* cubic diamond (carbon), substitutional molybdenum, charge state 0, 2 unpaired spins: DFT-PBEsol (remark: from a small supercell, whose images affect the defect strongly) distance from Mo to C (the 4 nearest C) 1.85 Å, stretching force constant between Mo and C (the 4 nearest C) 30.8 eV/Å²
* Mo interstitial in a-WN, initially placed in the largest voids and relaxed, averaged over sites: RPBE on r2SCAN geometries (remark: not checked against measurements; a learned potential made the glass) solution energy (against bulk Mo) 0.19 eV
* amorphous indium gallium zinc oxide with an atomic ratio of In:Ga:Zn = 2:1:1, In atom (neighbours O at 2.05, 2.13, 2.26, 2.28 and 2.40 Å; H at 1.83 Å; nearest metal Ga at 3.05 Å; 1.83 Å from the defect) at an O vacancy holding one H (charge +1; as H on metal; the missing O was bonded to 3 In and 1 Zn; nearest metals In at 1.9 Å, In at 2.2 Å, In at 2.3 Å, Ga at 3.5 Å and Zn at 3.5 Å): DFT-r2SCAN (remark: such values missed their lab check, which had only other elements; a learned potential made the glass; includes a lasting rearrangement of the glass) quadrupole coupling C_Q of ¹¹⁵In -283 MHz, field-gradient asymmetry η 0.85
* Si52N56H16 model of Si-rich a-SiN:H with 13% hydrogen content, reaction Si-N + HF → Si-F + H-N of one molecule with one Si-N bond, attack on Si with 3 N and 1 Si neighbours at one 1.78 Å bond chosen for a low-lying transition state, the departing N joined to 3 Si at 103° and 113° to the bond: r2SCAN+rVV10 (remark: the glass is a bond-switching model; the attacked bond doesn't fully break) zero-point correction to the transition-state energy (relative to the free gas and the empty glass) -0.01 eV, zero-point correction to the reaction energy (from the free gas and the empty glass) 0.12 eV